First-principles data

- MgF2 (Pa-3), (001) surface, 7.4 Å film: HSE06@PBE electron affinity 2.1 eV